When an O atom (neighbours Ga at 1.79 Å (which has 4 O), Zn at 1.87 Å (4 O), In at 2.15 Å (5 O)) in a-InGaZnO4 at a low density of 5.24 g/cm³ (defect-free, melt-quenched sample 6, broadened by 1 eV, energy scale aligned to the experimental peak of ZnO) is calculated with r2SCAN with a full core hole (remark: such values missed their lab check; a learned potential made the glass), the oxygen K-edge photoabsorption onset (defined by σ reaching 0.25 Mb) is 532.28 eV, the centre of gravity of the oxygen K-edge X-ray absorption spectrum over 528–548 eV is 538.77 eV, the X-ray absorption peak energy E_p (O K edge, 1st of 2 peaks) is 535.3 eV and the position of the 2nd of 2 oxygen K-edge absorption peaks is 544.4 eV.

When an O atom (neighbours Ga at 1.86 Å (which has 5 O), Ga at 1.87 Å (4 O), Ga at 1.94 Å (4 O)) in amorphous ternary oxide containing gallium and zinc in a mole ratio of 2 to 1 (defect-free, melt-quenched sample 3, broadened by 1 eV, energy scale aligned to the experimental peak of ZnO) is calculated with r2SCAN with half a core hole (remark: such values missed their lab check; a learned potential made the glass), the oxygen K-edge photoabsorption onset (defined by σ reaching 0.25 Mb) is 532.87 eV, the centre of gravity of the oxygen K-edge X-ray absorption spectrum over 528–548 eV is 539.37 eV, the X-ray absorption peak energy E_p (O K edge, 1st of 3 peaks) is 535.3 eV, the position of the 2nd of 3 oxygen K-edge absorption peaks is 538.4 eV and the position of the 3rd of 3 oxygen K-edge X-ray absorption peaks is 545.8 eV.

When an O atom (neighbours Ga at 1.83 Å (which has 4 O), Ga at 1.84 Å (4 O), Zn at 2.35 Å (5 O), In at 2.37 Å (6 O)) in amorphous In-Ga-Zn-O (In:Ga:Zn = 2:3:1) (defect-free, melt-quenched sample 1, broadened by 1 eV, energy scale aligned to the experimental peak of ZnO) is calculated with r2SCAN with a full core hole (remark: such values missed their lab check; a learned potential made the glass), the oxygen K-edge photoabsorption onset (defined by σ reaching 0.25 Mb) is 532.66 eV, the centre of gravity of the oxygen K-edge X-ray absorption spectrum over 528–548 eV is 538.50 eV, the X-ray absorption peak energy E_p (O K edge, 1st of 3 peaks) is 534.8 eV, the position of the 2nd of 3 oxygen K-edge absorption peaks is 538.0 eV and the position of the 3rd of 3 oxygen K-edge X-ray absorption peaks is 540.4 eV.

When an O atom (neighbours Ga at 1.81 Å (which has 4 O), In at 2.05 Å (5 O), In at 2.22 Å (7 O)) in amorphous ternary oxide containing indium and gallium in a mole ratio of 1 to 2 (defect-free, melt-quenched sample 6, broadened by 1 eV, energy scale aligned to the experimental peak of ZnO) is calculated with LAK with a full core hole on r2SCAN geometries (remark: such values missed their lab check; a learned potential made the glass), the oxygen K-edge photoabsorption onset (defined by σ reaching 0.25 Mb) is 531.55 eV, the centre of gravity of the oxygen K-edge X-ray absorption spectrum over 528–548 eV is 538.72 eV, the X-ray absorption peak energy E_p (O K edge, 1st of 3 peaks) is 533.7 eV, the position of the 2nd of 3 oxygen K-edge absorption peaks is 539.5 eV and the position of the 3rd of 3 oxygen K-edge X-ray absorption peaks is 546.0 eV.

We ran LAK with a full core hole on r2SCAN geometries on an O atom (of a hydroxyl; neighbours Ga at 1.87 Å (which has 4 O), In at 2.07 Å (6 O); H at 1.019 Å; 1.02 Å from the defect) at interstitial H (charge +1; as a hydroxyl; nearest metals Ga at 2.4 Å, In at 2.6 Å, In at 2.9 Å, In at 2.9 Å and In at 3.1 Å) in amorphous In-Ga-Zn oxide (In:Ga:Zn = 3:2:1) (1 eV broadening, energy scale calibrated to ZnO's measured peak) (remark: such values missed their lab check; a learned potential made the glass; includes a lasting rearrangement of the glass) and found that its oxygen K-edge photoabsorption onset (defined by σ reaching 0.25 Mb) is 533.37 eV, its centre of gravity of the oxygen K-edge X-ray absorption spectrum over 528–548 eV is 539.74 eV, its X-ray absorption peak energy E_p (O K edge, 1st of 2 peaks) is 536.0 eV and its position of the 2nd of 2 oxygen K-edge absorption peaks is 538.9 eV.